First-principles data

Calculations on Pd replacing vanadium (Pd_V) in B2 VRu (25% Pd) with r²SCAN yield a lattice constant a of 3.005 Å, a mean distance from the doped site to its 8 nearest neighbours of 2.623 Å and a change in volume per atom of 1.865 %. With LAK, we obtain for K4AgAuBr10 (P4mm) (remark: doubtful: it includes the strain energy of another functional's geometry) a formation energy of -1.24 eV/atom. With HSEsol, we obtain for the neutral W vacancy (V_W) in Rb2WClBr5 (I4mm) (36-atom cell) (remark: doubtful: a missing or small moment may come from starting with too little spin, or none) a density of states within about 0.4 eV of the Fermi level of 0.430 states/eV per atom. Calculations on MgAgCl3 (R-3) with GGA-PBEsol yield a formation energy of -1.32 eV/atom. With HISS, we obtain for the (110) surface of In5Sn6 (C2/m) (10.8 Å film) a calculated band gap of 0.00 eV. With GGA-PBEsol, we obtain for a neutral Mg-on-Ru antisite in Mg3Y4Ru2 (P2/m) (36-atom cell, from the pure elements) a formation energy of 0.81 eV. With r2SCAN+SOC, we obtain for AuAgCu2 (Pmmm) a density of states within about 0.4 eV of the Fermi level of 0.266 states/eV per atom. With GGA-PBEsol, we obtain for Co2VSiGe (Cmcm) a formation energy of -0.21 eV/atom.